Simulation summary

crystal & symmetry & case & functional & remark & substitution energy [eV] \\
\hline
KNbO$_3$ (potassium niobium oxide) & Pm, No. 6 & As replacing Nb, 1 of 6 replaced & vdW-DF3-opt2 & doubtful: it includes the strain energy of another functional's geometry & 6.8 \\
AsS (arsenic(II) sulfide) & P2$_1$2$_1$2$_1$, No. 19 & Se replacing S (site 1 of 2), 1 of 16 replaced & rVV10 & - & 0.3 \\
Ti6ZnBi & Pm-3 & Sb substituting for Bi, 1 in 4 & r2SCAN+SOC & - & -1.3 \\
CdZnGe$_2$As$_4$ & I-4, No. 82 & Si replacing Ge (site 2 of 2), 1 of 8 replaced & BEEF-vdW & - & 0.0 \\
Ti5Si3 & P63/mcm & Bi substituting for Ti (8-fold site), 1 in 30 & HSE06 hybrid DFT & - & 4.9 \\
Chevrel-phase Mo$_3$Te$_4$ & - & Ta replacing Mo, 1 of 12 replaced & r2SCAN+SOC & doubtful: it includes the strain energy of another functional's geometry & 0.1 \\
Ga$_8$PAs$_7$ & R3, No. 146 & Ge replacing Ga (site 2 of 4), 1 of 16 replaced & DFT (PBEsol) & doubtful: it includes the strain energy of another functional's geometry & 0.9 \\
Cd$_4$Se$_3$Te & R3m, No. 160 & Br replacing Se (site 3 of 3), 1 of 12 replaced & DFT (PBEsol) & - & 0.4 \\
rock-salt indium(III) phosphide & Fm-3m, No. 225 & Sb replacing P, 1 of 16 replaced & BLYP & doubtful: it includes the strain energy of another functional's geometry & 0.2 \\
Ag$_2$HgSnS$_2$Te$_2$ & C2, No. 5 & Bi replacing S, 1 of 8 replaced & HSE06 hybrid DFT & doubtful: it includes the strain energy of another functional's geometry & 1.5 \\
PdTe (palladium monotelluride) & R-3m, No. 166 & Se replacing Te, 1 of 14 replaced & SOGGA & doubtful: it includes the strain energy of another functional's geometry & 0.2 \\
tetragonal Ag2ZnAlTe4 & I-4 & germanium replacing aluminum (Ge_Al), substitution level 1/4 & r2SCAN+SOC & doubtful: it includes the strain energy of another functional's geometry & 0.9 \\